We ran RPBE on silicon dangling bond with two Si neighbors and one O neighbor, near the interface between Si(001) and HfSiO4 (0.7 Å into the Si from interface 1, the upper (001) face of Si against HfSiO4, total charge 0, reaction: Si-H + HCl → Si-Cl + H2) (remark: one path at one site in one model; not checked against measurements) and found that its energy of the initial state relative to the neutral passivated site alone and HCl in the gas is 1.82 eV, its energy of the transition state relative to the neutral passivated site alone and HCl in the gas is 2.40 eV and its reaction energy from separated reactants to separated products is 0.01 eV.